- clean (110) surface of tungsten, reaction HfCp(NMe2)3 → C11H22HfN3* + H* (by C-H scission; HfCp(NMe2)3 = (cyclopentadienyl)tris(dimethylamido)hafnium) at a full inhibitor layer of butyltrihydroxysilane (bound by Si(nBu)(OH)3 → SiC4H11O3* + ½ H2; 5.4 per nm²), less one molecule per cell,, in-plane cell area 1.48 nm², pressure of the gas 10 Pa: transition-state theory on rev-vdW-DF2//r2SCAN+rVV10 (remark: not checked against measurements; from a constrained structure, not a true saddle; the final products' energy is unknown; the reference layer relaxed to a lower form; with estimated vibrations) log10 of the net rate per site in s⁻¹, ignoring competing reactions (150 °C) -73.8, log10 of the net rate per site in s⁻¹, ignoring competing reactions (250 °C) -61.0, log10 of the net rate per site in s⁻¹, ignoring competing reactions (350 °C) -52.3